Q: What does r2SCAN give for L12 Cu3Ag?
A: The calculated density is 9.58 g/cm^3, the energy above the lowest-energy combination of other phases is 101 meV/atom, the E_coh is 3.54 eV/atom and the density of states at the Fermi level is 0.29 per eV per atom.

Q: What does r2SCAN give for full-Heusler Ru2HfSn?
A: The total magnetic moment per atom is 0.00 μB per atom.

Task: estimate the Boltzmann equation in r2SCAN result for GdLu3O6 [Ibca, no. 73] (remark: without scattering by spins).
Answer: κL anisotropy (max/min) at 300 K from the r²SCAN phonon BTE 1.07, lowest directional κL at 300 K (r2SCAN) 11.4 W/m·K and average lattice thermal conductivity at 300 K from the Boltzmann transport equation with r2SCAN 11.71 W/m·K

Q: What does r2SCAN, for the best-conducting or the mean polarisation give for Li5Ge3 [P63/mcm, no. 193] (remark: above a zero of ε1 at 0.55 eV that is too damped to count)?
A: The lowest plasmon energy for the most conductive or the average polarisation is 13.96 eV.

Q: What does r2SCAN give for Ga3Rh5O12 [C2/c, no. 15]?
A: The ΔEf is -1.25 eV/atom.

Task: estimate the HSE06 result for Mg4ZnS5 [P3m1, no. 156].
Answer: total magnetic moment per atom 0.00 μB per atom

Q: What does r2SCAN give for a (10-11)-oriented 3R-CuRhO2 surface?
A: The E_surf is 1.70 J m⁻².

Q: What does r2SCAN+rVV10 give for a (001)-oriented AgCuSnTe3 surface [P21/m, no. 11]?
A: The work function Φ is 4.59 eV.

Q: What does r2SCANh give for Ga5Si2As5 [P-421c, no. 114]?
A: The theoretical band gap is 1.60 eV.

Task: estimate the Boltzmann equation in r2SCAN, with O's mass set to 4 result for cubic BaSnO3 (temperature: 300, grain: 20, mass of: O, mass: 4.0).
Answer: mean phonon thermal conductivity κph for 20 nm grains at 300 K from the Boltzmann transport equation with r2SCAN force constants and an altered mass for one atomic species 6.99 W/m·K

Q: What does HSE06+D3 give for monoclinic GaTe?
A: The total magnetic moment per atom is 0.00 μB per atom.

Q: What does AMSET without the carriers' screening of phonons (r2SCAN's bands fitted to HSE06's, with spin-orbit coupling) give for KAg3Sn4Si6As12 [R3m] (temperature: 300, bands: hse06, carriers: holes, doping: 19)?
A: The AMSET thermopower at 300 K for 10¹⁹ cm⁻³ hole doping is 342 μV/K, the AMSET power factor S²σ at optimal hole doping at 300 K is 21.8 μW/(cm K²), the maximum p-type power factor along the best axis at 300 K from AMSET is 42.9 μW/(cm K²), the AMSET p-type PF_best/PF_worst at 300 K and the optimal doping for the best axis is 3.8 and the p-type zT_max at 300 K for an assumed κ_lat is 0.51.

Task: estimate the HSE06 result for β-Ge3N4.
Answer: theoretical band gap 3.70 eV

Q: What does r2SCAN give for MgAl2SiP4 [Cm, no. 8]?
A: The total magnetic moment per atom is 0.00 μB per atom.

Task: estimate the a learned potential, quasi-harmonic to first order, on a structure that the potential relaxed and DFT didn't result for Mg3TiNi8Ga3Ge [Pm-3m, no. 221].
Answer: αc (300 K, MLIP) 15.7 ×10⁻⁶ K⁻¹

Q: What does r2SCAN, of the electrons alone, at long wavelengths give for Sr2AlSiBO7 [P21, no. 4]?
A: The n_max − n_min is 0.013 and the refraction index is 1.694.

Q: What does r2SCAN give for Na2BaCd4 [I4/mmm]?
A: The hyperbolic window width ΔE is 0.00 eV, the chroma √(a*² + b*²) is 5, the CIE L* is 84, the CIELAB red–green component is 3, the b* is -4 and the smallest eigenvalue of the plasma frequency tensor is 3.41 eV.

Q: What does r2SCAN give for Cu3SiS4 [I-42m, no. 121]?
A: The electrical resistivity of a square nanowire 8 nm wide at 300 K (r2SCAN, with any SOC correction) is 83.3 μΩ-cm, the Drude momentum relaxation time of electrons at 300 K in r2SCAN, with any spin-orbit coupling correction included is 12.1 fs, the electrical resistivity due to phonon scattering at 77 K in the Ziman approximation, using r2SCAN with any correction for spin-orbit interaction is 8.79 μΩ-cm, the ωp (r2SCAN + SOC correction, if any) is 2.61 eV, the temperature coefficient of the phonon-limited resistivity at 300 K (r2SCAN, with any spin-orbit correction) is 0.387 % per K and the ratio of the resistivity along the least conductive direction to that along the most conductive is 1.04.

Task: estimate the r2SCAN result for CsBa2Pd2Si15 [R3].
Answer: average volume per atom 21.3 Å³/atom

Task: estimate the r2SCAN+DMFT at 600 K with a fixed double counting, paramagnetic, with an assumed rate for phonons result for Mg2MnPd3Te3 [Imm2, no. 44] (double counting: fixed, bands: r2scan, kelvin: 600) (remark: with mostly assumed scattering).
Answer: ρ_DMFT(600 K) 4237 μΩ-cm and Seebeck coefficient S at T = 600 K from dynamical mean-field theory 34 μV/K

Task: estimate the r2SCAN result for pyrochlore Gd2Hf2O7.
Answer: frequency of the lowest-lying optic mode at the zone centre 35 1/cm

Task: estimate the r2SCAN result for LaBe2N2 [P4/mbm] (spin-orbit: if heavy).
Answer: electrical resistivity due to phonon scattering at 300 K in the direction of highest conductivity (r²SCAN plus any spin-orbit coupling correction) 49.90 μΩ-cm, ratio of worst-direction to best-direction resistivity in r2SCAN, after any SOC correction 1.14, electrical resistivity due to phonon scattering at 77 K in the Ziman approximation, using r2SCAN with any correction for spin-orbit interaction 5.81 μΩ-cm, temperature coefficient of the phonon-limited resistivity at 300 K (r2SCAN, with any spin-orbit correction) 0.410 % per K, Drude momentum relaxation time of electrons at 300 K in r2SCAN, with any spin-orbit coupling correction included 4.9 fs and ωp (r2SCAN + SOC correction, if any) 4.37 eV

Q: What does r2SCAN+DMFT at 600 K with a fixed double counting, paramagnetic, with an assumed rate for phonons give for FeNiB2 [I41md, no. 109] (double counting: fixed, bands: r2scan, kelvin: 600)?
A: The ρ_DMFT(600 K) is 154 μΩ-cm.

Task: estimate the DD-r2SCANH with spin-orbit coupling result for CuHg2AlS4 [I-4, no. 82].
Answer: theoretical band gap 1.24 eV